We ran r²SCAN on Zn6S3SeTe2 (space group P3m1) and found that its electron effective mass is 0.16 electron masses.
Measurements on TiAl3 (phase not stated) find a band gap of 0 eV (metallic, no gap). When TiAl3 (space group P-1) is calculated with PBEsol, the calculated band gap is 0.00 eV.
We ran TASK on SrAl2As2 (space group P6_3/mmc) and found that its electron effective mass is 0.32 electron masses.
We ran HISS on scheelite CaWO4 and found that its calculated smallest direct gap is 6.487 eV.
We ran PBEsol on Ni2Al (space group I4/mmm) and found that its resistivity times mean free path, ρλ (in the basal plane) is 7.210 10⁻¹⁶ Ω m² and its resistivity times mean free path, ρλ (along c) is 7.612 10⁻¹⁶ Ω m².
When TiV2MoO6 (space group R3) (-1.2% (11-20) biaxial strain) is calculated with PET-OMat-S (machine-learned potential), the energy relative to the unstrained cell is 4.382 meV/atom and the mean in-plane stress, positive in tension is -3.771 GPa.
We ran MACE-MPA-0 (machine-learned potential) on LiNbSe3 (space group R3c) and found that its volume is 22.9 Å³ per atom.
We ran r²SCAN on Cd5HgZn2Se8 (space group P3m1) and found that its lattice constant a is 4.248 Å, its lattice constant c is 28.04 Å, its density is 5.779 g/cm³ and its mean distance to the nearest neighbour is 2.587 Å.